First-principles data

Ag2ZnSnS4 [I-42m] (+1% biaxial strain in the (001) plane) was studied in DFT-HSE06, where its average volume per atom equals 23.4 Å^3/atom.
NbW3CN3 [P-6m2] was studied in PBEsol+DMFT, where its largest lasting magnetic moment of any d shell in the paramagnetic regime equals 0.000 μ_B, its max. d-shell μ_inst equals 1.578 μ_B and its quasiparticle mass enhancement 1/Z equals 1.014.
MoNbTaW [Pmmm] was studied in HSEsol, where its average volume per atom equals 16.3 Å^3/atom.
Within DFT-PBEsol, CuIrPt2 [Pmmm] is found to have a ΔHf of 0.02 eV per atom.